According to HSE06, RhPt2Pd8 [C2/m, monoclinic] has a theoretical band gap of 0.00 eV.
At the HSE06 level, a (11-20) thin film of Co2NiSi3 (around 8 Å thick, {110} surface in the parent cubic setting, substitutional Mn on the outermost Co sites) shows a density of states within about 0.2 eV of the Fermi level of 0.312 states/eV per atom.